Within VASP (PBE), Ag on Ag(100) at +2% strain, at 240 K and 0.05 ML/s is found to have an intralayer diffusion barrier of 0.470 eV, a barrier for diffusion down a step of 0.600 eV, a log₁₀(N_isl/cm⁻²) of 12.82, an exposed seed fraction at a nominal coverage of 1 ML of 30.5 % and an atoms embedded in the seed layer by exchange of 0.0 %. Within VASP (PBE), homoepitaxial growth of Pd on Pd(100) at 600 K with a flux of 50 ML s⁻¹ is found to have an intralayer diffusion barrier of 0.737 eV, a log₁₀(N_isl/cm⁻²) of 12.61, an exposed seed fraction at a nominal coverage of 1 ML of 23.5 % and an atoms embedded in the seed layer by exchange of 0.0 %. Within GGA-PBE, Au deposited at 330 K and 0.3 ML/s on Pd(100) under −2% strain is found to have an intralayer diffusion barrier of 0.553 eV and a barrier for diffusion down a step of 0.483 eV. Within GGA-PBE, Pd grown on Rh(100) at 418 K with a deposition rate of 0.02 ML/s is found to have an intralayer diffusion barrier of 0.725 eV. homoepitaxial growth of Rh on Rh(100) at 570 K with a flux of 0.05 ML s⁻¹ was studied in VASP (PBE), where its intralayer diffusion barrier equals 0.800 eV, its barrier for diffusion down a step equals 1.03 eV, its log₁₀(N_isl/cm⁻²) equals 12.19, its exposed seed fraction at a nominal coverage of 1 ML equals 29.7 % and its atoms embedded in the seed layer by exchange equals 0.0 %.